Simulation summary

Crystal, Symmetry, Method, Magnetic moment per atom [Bohr magnetons per atom]
Sc₂Rh, I4/mmm, r2SCAN, 0.37